Simulation summary

Task: estimate the DFT-HSE06 result for the N-vacancy pair (N_B–v_B) in hexagonal boron nitride (q = -2, S = 1/2, approximately C1 symmetry, experimental lattice).
Answer: net spin on all the B atoms 0.20 electrons and net spin on all the N atoms 0.80 electrons

Q: What does DD-PBE0 on HSE06 geometries give for the B-F pair (B_Ge–F_i) in zinc blende SiGe (ordered alloy, q = -1, S = 1/2, near-Cs symmetry) (remark: this charge is never the stable one; probably depends on the cell's size)?
A: The net spin on all the B atoms is 0.00 electrons, the net spin on all the F atoms is 0.03 electrons, the net spin on all the Ge atoms is 0.56 electrons and the net spin on all the Si atoms is 0.40 electrons.

Task: estimate the DFT-HSE06 result for the B-Be pair (B_C–Be_C) in diamond (carbon) (q = 0, S = 1/2, approximate Cs symmetry) (remark: probably depends on the cell's size).
Answer: net spin on all the B atoms 0.00 electrons, net spin on all the Be atoms 0.09 electrons and net spin on all the C atoms 0.91 electrons

Task: estimate the r2SCAN on HSE06 geometries result for B on C's site next to P on Si's site in 3C-SiC (space group F-43m) (3C polytype, charge +1, spin 1/2, about Cs symmetry) (remark: probably depends on the cell's size).
Answer: net spin on all the B atoms 0.27 electrons, net spin on all the C atoms 0.57 electrons, net spin on all the P atoms 0.00 electrons and net spin on all the Si atoms 0.15 electrons

Q: What does r2SCAN on HSE06 geometries give for the B-C pair (B_Si–C_N) in orthorhombic disilicon dinitride oxide (space group Cmc2_1) (-1 charge state, S = 1/2, symmetry close to C1)?
A: The net spin on all the B atoms is -0.01 electrons, the net spin on all the C atoms is 0.79 electrons, the net spin on all the N atoms is 0.09 electrons, the net spin on all the O atoms is 0.07 electrons and the net spin on all the Si atoms is 0.06 electrons.